DFT results

Task: estimate the HISS result for the (101) face of Bi2CuTi4 (I4/mcm) (slab thickness = 8.7 Å).
Answer: work function φ 3.78 eV

Task: estimate the DFT (PBEsol) result for the (110) face of Au8PdMg2 (C2/m) (slab thickness = 7.8 Å).
Answer: work function φ 4.46 eV